formula	symmetry	system	theory	remark	result
surface reaction BH3* + F* ⟶ BH2* + HF* on the Ir(111) slab	-	-	RPBE//rev-vdW-DF2	-	activation barrier from the separately adsorbed reactants 0.54 eV
bare GaN(10-10)	-	ordered monolayer of the thiol C8H18S (R-SH → RS* + H*, R = octyl, H* on a surface anion)	BEEF-vdW on rev-vdW-DF2 geometries	not checked against measurements; a small difference, which magnifies errors	reaction energy per added molecule (on going from 2.43 to 3.04 per nm², negative if favourable) -2.7 eV; reaction energy per added molecule (on going from 3.04 to 4.06 per nm², negative if favourable) -2.9 eV
amorphous multicomponent oxide with In, Ga and Zn cations in a mole ratio of 1:1:4	-	Zn atom (bonded to 5 O; 3.61 Å from the defect) at an O vacancy (charge 0; the missing O was bonded to 1 In, 1 Ga and 1 Zn; nearest metals Ga at 1.4 Å, In at 1.8 Å, Zn at 2.5 Å, In at 3.5 Å and In at 3.5 Å)	r2SCAN meta-GGA	not checked against measurements; a learned potential made the glass; with the core hole its sign may differ	initial-state Zn 1s binding-energy shift (relative to its element's mean in the defect-free film) -0.22 eV; initial-state Zn 1s binding-energy shift (relative to the same atom without the defect) -0.05 eV
reaction Al(CH3CH(CH2)CH3)2(acac)* → Al(CH3CH(CH2)CH3)2* + acac* on Al-terminated θ-CuAl2(001)	-	acac: acetylacetonate	harmonic transition-state theory on rev-vdW-DF2	this method missed its lab check on barriers; DFT didn't follow the whole path	log10 of the forward rate constant in s⁻¹ (200 °C) -2.0; log10 of the forward rate constant in s⁻¹ (300 °C) 0.9; log10 of the forward rate constant in s⁻¹ (400 °C) 3.0; log10 of the reaction probability per collision from the gas (300 °C) -2.4
reaction Ir(acac)(CO)2* → Ir(CO)2* + acac* on Si-terminated IrSi(011) (axes b < a < c)	-	acac: acetylacetonate	r2SCAN+rVV10//rev-vdW-DF2	the same calculation in rev-vdW-DF2 missed its lab check	activation barrier from the adsorbed reactant 0.26 eV; energy of the transition state relative to the gas-phase reactant -3.08 eV
gas-phase reaction AlH2I → AlH + HI	-	-	r2SCAN+rVV10//ωB97M-V	the same calculation in ωB97M-V missed its lab check on main-group barriers; the saddle lies below the separated products	activation enthalpy at 298 K (one step) 234.5 kJ/mol
cubic diamond (C)	-	Pd at a substitutional site (PdC)	DD-RSH-CAM	-	highest stable charge 2 e
diamond-cubic Ge	Fd-3m	B on Ge's site, at the measured lattice, charge -1, atom: Ge with 1 B at 2.14 Å and 3 Ge at 2.48 to 2.49 Å, 2.1 Å from the defect	PBEsol ΔSCF on r2SCAN geometries	such values missed their lab check; one k-point can split like atoms by about 0.3 eV	core-level Ge 2p binding-energy shift (relative to the perfect crystal) -0.25 eV
reaction Ru(EtCp)2(g) + 4 HCHO(g) → Ru(s) + 7 C2H2(g) + 4 CO(g) + 6 H2(g)	-	-	ωB97M-V with measured sublimation enthalpies	this method missed its lab check	reaction enthalpy at 298 K 15.99 eV
gaseous CClI3	-	name: chlorotriiodomethane	PBE0-D3(BJ)//ωB97X-D3(BJ)	not checked against measurements	adiabatic ionization energy (the cation is rearranged) 8.88 eV; vertical electron affinity 1.49 eV; adiabatic electron affinity 2.05 eV; anion vertical detachment energy 2.77 eV
AuIn2	Fm-3m	r2SCAN structure	r2SCAN + SOC + Boltzmann transport with a constant relaxation time	the same calculation in r2SCAN missed its lab check on Hall coefficients for a constant mean free path	ordinary weak-field Hall coefficient at 295 K (negative if electron-like) 1.12 ×10⁻¹⁰ m³/C
the gas-phase reaction Si(CH3)3(N(C(CH3)(NCH(CH3)2))(CH(CH3)2)) → Si(CH3)3(N(C(CH3)(N))(CH(CH3)2)) + CH3CHCH3	-	-	a collision-limit estimate on ωB97M(2)//PBE0-D3(BJ) with Lindemann falloff	not checked against measurements	log10 of an upper bound on the rate constant in s⁻¹ (300 °C, in 100 Pa of N2) -8.5
(100)-oriented Si0.5Ge0.5 with a 2×1 surface whose dimer atoms each carry one F	-	etch step (*GeF)(*Si)2SiF + HF(g) → (*Si)2SiF2 + *GeHF (HF breaking the Si-Ge dimer bond), initial coordination shell of Si: F at 1.60 Å, two Si at 2.35 and 2.36 Å, Ge at 2.47 Å, rupture of the 2.47 Å bond, supercell area 1.22 nm²	r2SCAN+rVV10	not checked against measurements; one random arrangement of the alloy	adsorption energy before reaction (negative if bound) -0.51 eV; reaction energy (from the separated reactants to the product) -1.77 eV
a-SiO2 with a surface OH coverage of 4.1 per nm²	-	reaction C2H5O* + H* → EtOH at a full inhibitor layer of ethanol (bound by EtOH + OH* → C2H5O* + H2O; 3.4 per nm²), supercell area of 1.45 nm²	transition-state theory on rev-vdW-DF2//r2SCAN+rVV10	r2SCAN+rVV10 missed its lab check on layers' densities and losses; a lower path may exist; one patch of a glass that a learned potential made; the adsorbed product is no minimum; the loss may only thin the layer; the products lie above the transition state; the slab has a lower form	log10 of the net rate per site in s⁻¹, ignoring competing reactions (150 °C) -6.0; log10 of the net rate per site in s⁻¹, ignoring competing reactions (250 °C) -1.8; log10 of the net rate per site in s⁻¹, ignoring competing reactions (350 °C) 0.8; log10 of the net rate per site in s⁻¹, ignoring competing reactions (450 °C) 2.5
c-Si	-	Au–N defect pair (AuSi–NSi), charge -1, Cs symmetry, local vibrational mode: the highest of 2	r2SCAN meta-GGA	-	harmonic wavenumber 658 cm-1; harmonic wavenumber (64-site cell, one k-point) 644 cm-1; harmonic wavenumber (¹⁵N in place of ¹⁴N at the defect's N) 641 cm-1
clean (111) surface of copper	-	reaction RuO4 → RuO3* + O* at a full inhibitor layer of diethyl sulfide (bound by Et2S → C4H9S* + ½ H2; 2.7 per nm²), supercell area of 1.48 nm²	r2SCAN+rVV10	not checked against measurements; from a constrained structure, not a true saddle; the inhibitors move aside, over an unknown barrier	transition-state energy (relative to the separated reactants) -3.14 eV; activation barrier (from the adsorbed state) 0.59 eV; shift of the transition-state energy by the inhibitor (inhibited less uninhibited surface, each at its best site) -0.33 eV
monoclinic HfO2	P2_1/c	Na atom occupying a Hf lattice site (NaHf), charge -2, spin 1/2, about C1 symmetry, nucleus: O with 2 Hf at 2.04 to 2.10 Å, 1 O at 2.15 Å and 1 Na at 2.36 Å, with the most spin	HSE06 hybrid DFT	this charge is never the stable one	isotropic ¹⁷O hyperfine coupling a -38.6 MHz; axial ¹⁷O hyperfine coupling b (A∥ = a + 2b) -110 MHz; quadrupole coupling eQVzz/h of ¹⁷O -12.0 MHz; field-gradient asymmetry η 0.23; net spin on the atom (in its Voronoi cell) 0.700 electrons; net s spin on the atom (in its PAW sphere) 0.010 electrons
crystalline silicon (Fd-3m) with 2.3×10²⁰ cm⁻³ of tin impurities occupying 0.463% of the lattice sites	-	neutral dopants arranged periodically, fixed undoped r2SCAN cell, without spin-orbit interaction	r2SCAN meta-GGA	the same calculation in HSE06 missed its lab check	calculated change in the band gap on doping (between the host-like band edges) -0.010 eV
C_i near the SiO2/4H-SiC interface, polar (0001) and (000-1) faces	-	0.7 Å into the 4H-SiC from interface 2, the C face, (000-1), of 4H-SiC against SiO2, bonded to 1 C + 3 Si at charge +2, bonded to 1 C + 1 H + 2 Si at charge -2	HISS	one site in one model; the same calculation in HSE06 missed its lab check	transition level above valence band of 4H-SiC (+2/+1) 0.64 eV; transition level above valence band of 4H-SiC (+1/0) 1.56 eV
ZnO	P63mc	Ga on Zn's site at the I2 stacking fault on (0001), charge +1	r2SCAN meta-GGA	not checked against measurements	segregation energy (on the site nearest the fault plane, negative if bound, from the side of the polar fault on which the guest's energy is lower) 0.121 eV; segregation energy (on the lowest site near the fault, negative if bound, from the side of the polar fault on which the guest's energy is lower) 0.001 eV
amorphous In-Ga mixed oxide with a molar In-to-Ga ratio of 3:1	-	Ga atom (bonded to 4 O; 2.95 Å from the defect) at an O vacancy holding one H (charge +1; as H on metal; the missing O was bonded to 2 In and 1 Ga; nearest metals Ga at 1.8 Å, In at 2.6 Å, In at 2.6 Å, Ga at 2.9 Å and In at 3.6 Å)	LAK on r2SCAN geometries	such values missed their lab check; a learned potential made the glass; the sign means little, as η is near 1	quadrupole coupling C_Q of ⁷¹Ga -9.5 MHz
W(CO)6* fragmentation step giving W(CO)5* + CO* on an W(110) slab	-	-	rev-vdW-DF2	this method missed its lab check; the path may rise further; only an estimate, as no saddle converged	activation barrier from the adsorbed reactant 0.38 eV; energy of the transition state relative to the gas-phase reactant 0.00 eV
gas-phase ion-pair formation e⁻ + Rh(allyl)(CO) → Rh(CO)⁻ + allyl⁺ + e⁻	-	-	ωB97M-V//ωB97X-D3(BJ)	not checked against measurements	thermochemical threshold energy at 0 K 9.87 eV
gas-phase reaction Fe(dmamp)2 → Fe(dmamp) + dmamp	-	dmamp: 1-dimethylamino-2-methyl-2-propoxo	a collision-limit estimate on r2SCAN-D4//PBE0-D3(BJ)	not checked against measurements; the functionals disagree widely; a ground state's spin is unsure	log10 of an upper bound on the high-pressure rate constant in s⁻¹ (200 °C) -25.6; log10 of an upper bound on the high-pressure rate constant in s⁻¹ (300 °C) -17.3; log10 of an upper bound on the high-pressure rate constant in s⁻¹ (400 °C) -11.5